- HfTi5C3N3 (space group P4mm): DFT (r2SCAN) basal-plane resistivity due to electron-phonon scattering at room temperature 29.56 uOhm cm, ρ_c (phonon-limited, 300 K) 20.53 uOhm cm, electron-phonon coupling parameter 0.661, electronic MFP λ_e (T = 300 K) 4.402 nm
- trigonal YSc3C2Se2 (space group P3m1), lattice parameters set to YSc3C2S2 values: DFT-PBEsol (remark: doubtful) basal-plane resistivity due to electron-phonon scattering at room temperature 34.97 uOhm cm, ρ_c (phonon-limited, 300 K) 83.33 uOhm cm, electron-phonon coupling parameter 0.170, electronic MFP λ_e (T = 300 K) 14.33 nm
- tetragonal ScCu2Si2 (scandium copper silicide) (space group I4/mmm): DFT-PBEsol basal-plane resistivity due to electron-phonon scattering at room temperature 9.253 uOhm cm, ρ_c (phonon-limited, 300 K) 10.07 uOhm cm, electron-phonon coupling parameter 0.161, electronic MFP λ_e (T = 300 K) 19.34 nm
- tetragonal intermetallic ScZr2 (space group I4/mmm): DFT (r2SCAN) (remark: doubtful) basal-plane resistivity due to electron-phonon scattering at room temperature 120.3 uOhm cm, ρ_c (phonon-limited, 300 K) 141.7 uOhm cm, electron-phonon coupling parameter 2.013, electronic MFP λ_e (T = 300 K) 1.042 nm